[r2SCAN+rVV10] orthorhombic Mo2Ti(0 1 0) (Fmmm, orthorhombic), film thickness 4.6 Å: electronic density of states near the Fermi level (within about 0.2 eV) = 1.485 states/eV per atom